Calculated properties

compound; symmetry; system; functional; result
Ag2BaSb2; I4/mmm; -; DFT (r2SCAN); "root-mean-square band velocity at EF 7.38 10⁵ m/s; intermediate plasma frequency ωp normalized to the smallest ωp 3.1"
PdGeS3; Pmma; temperature: 300, bands: hse06, carriers: holes, doping: 19; phonons at Γ and the response to a field (r2SCAN+rVV10); "low-frequency dielectric constant used as input to AMSET 9.0; effective polar-optical-phonon (POP) energy 25 meV"